[DFT-PBEsol] (11-20) In2AlAs2Sb surface (P3m1), thickness t = 6.5 Å: calculated direct band gap = 0.481 eV
[HSE06@PBE] SiO2, (100) film, thickness ≈ 8 Å, S substituted for the outermost O: calculated direct band gap = 2.570 eV